DFT results

Compound & Symmetry & System & Functional & Calculated band gap [eV] \\
\hline
IrMn$_6$Pt & P-6m2 & (0001)-plane biaxial strain: +1.5%, cell clamped out of plane & GGA-PBE & 0.00 \\